| crystal | symmetry | system | method | remark | result | experiment |
|---|---|---|---|---|---|---|
| magnesium nickel oxide MgNi4O8 | #166 | - | r²SCAN+U | - | modulus of rigidity (G) 74 GPa; Young's modulus 183 GPa | - |
| titanium tungsten carbide TiW3C4 | #166 | - | r2SCAN | - | mean atomic volume 10 Å³ per atom | - |
| nickel boride Ni2B | #70 | - | r2SCAN | - | net spin moment 0.0 μ_B/atom | - |
| Ga4ZnAs4Te | #82 | - | DD-r²SCANH with spin-orbit coupling | - | theoretical Eg 1.3 eV | - |
| chalcopyrite LiGaTe2 | I-42d | (110) surface, against: water | r²SCAN+rVV10 | - | semilocal IP 5.66 eV; semi-local DFT electron affinity (EA) 3.63 eV | - |
| palladium telluride Pd2Te3 | #148 | - | r2SCAN | - | mean atomic volume 25 Å³ per atom | - |
| manganese aluminum boride Mn5AlB6 | #47 | - | r2SCAN | - | theoretical density 5.79 g cm⁻³; decomposition energy (negative if stable) 33 meV per atom; DOS at EF 0.37 per eV per atom | - |
| MgCa3Te4O16 | #3 | - | r2SCAN | - | modulus of rigidity (G) 46 GPa; Young's modulus 119 GPa | - |
| Sn4AlCu3Ir2Hf5 | #5 | - | r2SCAN | - | formation energy per atom -0.6 eV per atom | - |
| NaCl-type MgSe | - | - | r2SCAN | - | clamped-ion permittivity ε∞ computed with the r2SCAN functional 5.76 | electronic permittivity = 5.95 (rock-salt) |
| Y3Be2P4N11 | P4bm | - | PBE0 | - | formation energy per atom -1.2 eV per atom | - |
| TiIn3Mn3SbO12 | #198 | - | r²SCAN+U | the magnetic order is undecided | net spin moment 0.0 μ_B/atom | - |
| Ti2PTeS | #160 | - | r²SCAN+D3 | - | theoretical density 4.88 g cm⁻³; decomposition energy (negative if stable) 49 meV per atom; DOS at EF 0.44 per eV per atom | - |
| BeRb2SiTe2Se2 | #15 | - | r²SCAN+rVV10 | - | theoretical density 4.18 g cm⁻³; decomposition energy (negative if stable) 10 meV per atom; E_coh 3.51 eV per atom | - |
| CoAlTe3 | R3m | - | r²SCAN+rVV10 | - | bulk modulus K 39 GPa | - |
| barium strontium copper hydride BaSrCuH5 | #40 | - | r²SCAN+rVV10 | - | mean atomic volume 15 Å³ per atom | - |
| FeCuAl2 intermetallic | #225 | - | r2SCAN | - | modulus of rigidity (G) 84 GPa; Young's modulus 209 GPa | - |
| dysprosium platinum silicide DyPt3Si2 | #12 | - | r2SCAN | - | bulk modulus K 180 GPa | - |
| molybdenum oxide Mo5O12 | #167 | - | r²SCAN+U | - | theoretical Eg^dir 2.42 eV | - |
| Ba2YRe2Co2Si4 | I-4m2 | - | r2SCAN | - | formation energy per atom -0.4 eV per atom | - |
| Al2Mg3Si3O12 | #230 | - | r2SCAN | - | net spin moment 0.0 μ_B/atom | - |
| Ti2Ru2Rh2Al3 | I4/mmm | - | r2SCAN | - | bulk modulus K 203 GPa | - |
| Ca15Ge8SiO32 | P1 | - | r2SCAN | - | theoretical Eg 3.1 eV | - |
| Mg3Rb9H14F | #140 | - | r2SCAN | - | modulus of rigidity (G) 11 GPa; Young's modulus 26 GPa | - |
| CaYNi4 intermetallic | #216 | compare: mixture | RPBE | - | RPBE equilibrium volume 16.01 Å³ per atom; energy of formation E_f at the RPBE level -0.285 eV per atom; maximum atomic moment m_max at the RPBE level 0.00 μ_B | - |
| As2O5 | #19 | - | HSE06 | - | theoretical Eg^dir 3.76 eV; theoretical Eg (with SOC) 3.76 eV | - |
| Bi3O4I | Pna21 | - | r²SCAN+rVV10 | - | bulk modulus K 30 GPa | - |
| barium hafnium niobium oxide Ba2HfNb4O9 | #123 | - | r2SCAN | - | formation energy per atom -3.0 eV per atom | - |
| Co3BeAl2 | P4/mmm | - | r2SCAN | - | spin polarization of the current (negative for minority spin) 0.00 %; smallest principal plasma frequency 3.78 eV; ωp (maximum over directions) 4.84 eV; ρλ product 13.8 10⁻¹⁶ Ω m²; best-axis resistivity scaling figure of merit ρ0 × λ 11.9 10⁻¹⁶ Ω m²; ρ0λ along the worst transport axis 20.8 10⁻¹⁶ Ω m² | - |
| BaY2SiO3N2 | I4cm | - | DD-r²SCANH with spin-orbit coupling | - | DD-r²SCANH Eg(min. direct) − Eg(fundamental) 0.15 eV | - |
| Zn14AuHf13O42 | P1 | - | r2SCAN | - | mean sound velocity (Debye average) 3.44 km s⁻¹; maximum speed of sound in any direction 6.11 km s⁻¹; slowest speed of sound in any crystal direction 2.95 km s⁻¹; Zac (polycrystalline) 49.3 MRayl; minimum lattice thermal conductivity at 300 K (Cahill model) 1.12 W/m-K | - |
| ScMn2SbO6 | #1 | - | r²SCAN+U | - | net spin moment 0.0 μ_B/atom | - |